First-principles data

1. peroxide defect formed by hole self-trapping (charge state +2) in a-InGaZnO4 (cooling rate 270 K/ps), on atoms within a few Å of an O site at the top of the valence band, originally bonded to Ga at 1.86 Å, Zn at 1.93 Å, In at 2.09 Å, Fermi level at the conduction band minimum, against the perfect film: HISS (remark: a learned potential made the glass; not checked against measurements, and a related check on crystals missed; one site in one model) formation energy in charge state +2 4.59 eV
2. CCCO/Ru(10-15): optB88-vdW//rev-vdW-DF2 (remark: the same calculation in rev-vdW-DF2 missed its lab check) energy of formation from CH4(g), H2O(g) and H2(g) 3.57 eV
3. MoO2(CH3)Br/Mo(110): optB88-vdW//rev-vdW-DF2 (remark: the same calculation in rev-vdW-DF2 missed its lab check) formation energy with Mo(s), HBr(g), CH4(g), H2O(g) and H2(g) as reference species -4.07 eV
4. CH(ads) on N-precovered Rh(111) with an N areal density of 4.0 × 10^14 cm⁻², 1.01 nm² surface supercell: optB88-vdW//rev-vdW-DF2 (remark: the same calculation in rev-vdW-DF2 missed its lab check on clean surfaces) ΔEf [CH4(g)/H2(g) reference] 0.95 eV, change in adsorbate binding energy from the clean surface (positive = weakened, negative = strengthened) 0.29 eV